First-principles data

When CuPdRhSc (#47) is calculated with DFT-LDA (remark: doubtful: it includes the strain energy of another functional's geometry), the formation energy per atom is -0.66 eV/atom.
When ZnIn (#12) is calculated with SevenNet-0 (machine-learned potential), the average volume per atom is 22.2 Å³ per atom.
When Ni2Y2Mg (#71) (at 1.5 GPa) is calculated with r2SCAN+SOC, the average volume per atom is 19.5 Å³ per atom.
We ran AM05 on Au3V (#129) and found that its average volume per atom is 16.0 Å³ per atom.
When SnCsP (#160) is calculated with GGA-PBEsol, the lowest zone-center optical phonon frequency (negative if imaginary) is 67.54 1/cm.
We ran DFT-LDA on YInO2 (#194) and found that its lowest zone-center optical phonon frequency (negative if imaginary) is 38.91 1/cm.
When PbTe (#194) (uniaxial strain ∥ [11-20]: -0.8%) is calculated with HSE, the average lateral strain is 0.248 %.
We ran DFT-LDA on ilmenite-type MnNaCl3 (+3% biaxial strain in (11-20), no Poisson relaxation) and found that its maximum local spin moment is 4.623 μ_B.
We ran r²SCAN on RhKO2 (#160) and found that its conduction-band effective mass is 1.27 m₀.
When Mn3MgSeSTe2 (#6) is calculated with GGA-PBEsol (remark: not the ground state), the bulk elastic modulus is 39 GPa.
When Ag2CaSnCl6 (R3) is calculated with r²SCAN, the density is 3.672 g/cm³, the mean NN distance is 2.701 Å, the a-axis lattice constant is 6.991 Å, the c lattice constant is 18.82 Å and the average Sn-site bond length (6 nearest neighbors) is 2.849 Å.
We ran PET-OMAD-S (machine-learned potential) on SnInZr2 (#123) and found that its bulk elastic modulus is 103 GPa.